First-principles data

Compound  Case  Theory  Distance between the Ru and C atoms whose bond is broken in the reaction [Å]  Mayer bond index of the Ru-C bond that the reaction cleaves  Distance between the Si and O atoms whose bond is broken in the reaction [Å]  Mayer bond index of the Si-O bond that the reaction cleaves  Ru–O distance (bond formed in the reaction) [Å]  Ru–O Mayer BO (bond made in the reaction)
an intermediate of the gas-phase reaction RuCp2 + Si(OCH3)(OSiH3)3 → Ru(CH3O)Cp + Si(OSiH3)3(cyclo[CHCHCHCHCH])  singlet, with both the old and the new bonds; second reactant: a molecular model of a methoxy group; surface modeled: silica  ωB97X-D3(BJ)  2.15  2.23  1.97  0.49  2.14  0.32